When Ta2SiC [R-3m, No. 166] is calculated with LDA, the volume is 13.5 Å³/atom.

We ran Stillinger-Weber (force field) on Hg2Cd2Se3Te [Pm] and found that its bulk modulus is 49 GPa.

We ran MS-PBEl on Zr2MoAu [Fm-3m, No. 225] (+3% biaxial strain parallel to (001)) and found that its density of states within about 0.2 eV of the Fermi level is 0.827 states/eV per atom, its mean Fermi velocity is 3.768 10⁵ m/s, its energy relative to the unstrained cell is 19.07 meV/atom and its mean in-plane stress, positive in tension is 5.665 GPa.

When Mo2RhPt [Pmmm, No. 47] is calculated with HSE, the density of states within about 0.2 eV of the Fermi level is 0.519 states/eV per atom and the mean Fermi velocity is 5.627 10⁵ m/s.

When Ti2Co3Al [P4/mmm] is calculated with MS-PBEl, the magnetic moment is 0.36 μB/atom.

We ran GGA-PBEsol on Cs2MoF5 [P4/mmm, No. 123] (-1.5% biaxial strain parallel to (001)) (remark: not the ground state; without LO-TO splitting) and found that its highest zone-center phonon is 505 cm-1.

When HfNb2Ti3N6 [P312, No. 149] (in the HfNb2Mo3N6 lattice) is calculated with LDA, the calculated band gap is 0.00 eV.

We ran LDA on Mg2Y2AgAu3 [I4mm, No. 107] and found that its density of states within about 0.2 eV of the Fermi level is 0.511 states/eV per atom.

We ran LDA on MoRhNi [P63/mmc] (remark: doubtful) and found that its volume is 12.9 Å³/atom.

We ran PET-MAD-S 1.6 (machine-learned potential) on ZnAlGaSe2STe [P1] and found that its lowest optical phonon at the zone centre (negative if imaginary) is 77.99 cm⁻¹.

When Ba2TlSbO6 [I4/m, No. 87] (at 12 GPa) is calculated with HSE12s+SOC, the volume is 13.5 Å³/atom.

We ran GGA-PBEsol on Mg2RuZn [Imm2, No. 44] and found that its formation energy is -0.02 eV/atom.